Calculated properties

1. a free-standing (101) film of 8 cation layers cut from polar orthorhombic (Pca21) Hf0.5Zr0.5O2, polar axis c, Hf and Zr in alternate planes, with 3 H2O taken up on each face per 37 Å² cell: r2SCAN+rVV10 (remark: not checked against measurements; it may have no barrier to the lower form; only metastable) change from the bulk in the spacing between cation layers 7 and 8 (counted from the polarization's positive face) 2.3 %
2. freestanding HfO2 membrane with (112) faces and 8 cation layers, derived from the tetragonal P42/nmc polymorph, Miller indices based on a 3.6 × 3.6 × 5.2 Å unit cell, each surface carrying 1 extra O in peroxide form per 36 Å² cell: r2SCAN+rVV10 (remark: not checked against measurements) change from the bulk in the spacing between cation layers 7 and 8 (counted from the face with the higher vacuum level) -15.8 %
3. slab model of the orthorhombic Pca21 ZrO2 (101) surface (free-standing, 8 cation layers), polar axis along c, 1×2 cell, OH⁻ added to the positive face and H⁺ to the negative face, 1 of each per 74 Å² cell: r2SCAN+rVV10 (remark: not checked against measurements) change from the bulk in the spacing between cation layers 7 and 8 (counted from the polarization's positive face) -10.8 %